PET-MAD-S 1.6 (machine-learned potential) predicts that HfNbCN in R3m (+1.5% biaxial strain in the (0001) plane) has a strain energy of 6.776 meV per atom and a half-trace of the in-plane stress tensor (compression negative) of 6.222 GPa.
In experiments on CrSi2 (P6422), the electron mass is 20.2 m_e (C40, density-of-states). revPBE predicts that CrSi2 in P6422 has an effective mass of electrons of 0.82 m₀.
revPBE gives HfVSiGe in No. 25 (lattice fixed to that of TiVSiGe) a near-Fermi-level density of states (DOS, window half-width ≈ 0.2 eV) of 0.582 states/eV per atom.
r2SCAN predicts that bismuth scandate (BiScO3) in No. 221 (external pressure of 5 GPa) has an enthalpy difference with respect to the R3c structure of 337.0 meV per atom.
r2SCAN gives hafnium vanadium niobium nitride (HfVNb2N4) in No. 25 (lattice fixed to that of HfTiNb2N4) a ⟨dNN⟩ of 2.176 Å and an average V-site bond length (6 nearest neighbors) of 2.154 Å.
r2SCAN predicts that lead niobium ruthenium oxide (Pb2NbRuO6) in No. 123 has a formation energy from the elements of -1.75 eV atom⁻¹.
PET-OMat-S (machine-learned potential) predicts that TaNb3C2N2 in No. 139 (-0.5% biaxial strain parallel to (001)) has a V/N of 11.1 Å^3/atom.
PET-OMAD-S (machine-learned potential) gives YSc3In3N7 in R3m an incompressibility of 181 GPa.
SCAN gives SbVSe4 in No. 187 (in the ferromagnetic phase) (remark: doubtful: it includes the strain energy of another functional's geometry) a formation energy from the elements of -0.28 eV atom⁻¹.
PBEsol gives lithium hexafluoromanganate(IV) (Li2MnF6) in No. 164 (remark: doubtful) a hole effective mass mh* harmonically averaged over directions of 5.537 m₀.
GFN1-xTB (tight binding) predicts that ordered Si0.5Ge0.25Sn0.25 in No. 8 (+0.5% strain applied along the [100] axis) has a strain energy of 0.161 meV per atom and an axial stress under uniaxial loading (tensile positive) of 0.318 GPa.
PBE predicts that ordered Sn0.25Si0.75 in No. 42 (-1.5% biaxial strain parallel to (010)) has a min. optical phonon freq. at Γ (imag. as negative) of 91.55 cm^-1.
PET-OMat-S (machine-learned potential) predicts that intermetallic CoAl5 in No. 10 (-1% biaxial strain parallel to (001)) has a V/N of 14.5 Å^3/atom.
MEAM (force field) gives intermetallic MnFeCo2Ni4 in No. 25 a GH of 78.35 GPa and an isotropic Young's modulus in the Voigt–Reuss–Hill (VRH) scheme of 207.1 GPa.
PET-OMat-S (machine-learned potential) predicts that In3GaSbAs3 in No. 6 (-0.75% biaxial strain parallel to (001)) has a V/N of 29.5 Å^3/atom.
SevenNet-l3i5 (machine-learned potential) predicts that Zn4InScO7 in P63/mmc has an elastic stiffness c44 of 42.22 GPa, a Hill-averaged Poisson ratio of 0.345, a longitudinal sound velocity vl (polycrystalline) of 6.116 km s⁻¹, a polycrystalline shear wave velocity of 2.976 km s⁻¹ and an elastic-constant Debye temperature TD of 424.8 K.